Calculations on orthorhombic ScNbPt₂Sn₂ (Pmn2₁, No. 31) with rev-vdW-DF2 yield a theoretical smallest direct gap of 0.923 eV.

Calculations on the (110) surface of Al2GeS (I-42d) (3.9 Å film) with HSE06 hybrid DFT yield a theoretical smallest direct gap of 2.160 eV.

With HSE06 hybrid DFT, we obtain for the (010) monoclinic Al₂NP surface (Cm, No. 8) (8.7 Å thick layer) a theoretical smallest direct gap of 2.048 eV.

Calculations on a two-dimensional (2D) nanosheet of rhombohedral Te₂As₂S (R3̄m, No. 166) (number of layers: 3) with r²SCAN+rVV10 yield a theoretical smallest direct gap of 0.981 eV.

With r²SCAN+D4, we obtain for the (0001) surface of Mg3BN3 (P63/m) (4.5 Å film) a theoretical smallest direct gap of 2.571 eV.

With BEEF-vdW, we obtain for the (100) surface of In3Ga2AsSb4 (Imm2) (8.9 Å film) a theoretical smallest direct gap of 0.513 eV.

With HSE06 hybrid DFT, we obtain for the (112̄0) rhombohedral In₃Al₂P₄Sb surface (R3m, No. 160) (6.2 Å thick layer) a theoretical smallest direct gap of 0.956 eV.

Calculations on the (010) monoclinic RbGaP surface (C2/m, No. 12) (9.9 Å thick layer) with HSE06 hybrid DFT yield a theoretical smallest direct gap of 1.192 eV.